Computed values

SmNi2Ge2 (I4/mmm) / r2SCAN / density of states within about 0.2 eV of the Fermi level 1.463 states/eV per atom / spin polarisation near the Fermi level 46.16 % / largest spin moment on one atom 5.278 μB